Computed values

DFT-r2SCAN predicts that Ca2Ni2Cu (Immm) has a mean atomic volume of 18.1 Å3/atom.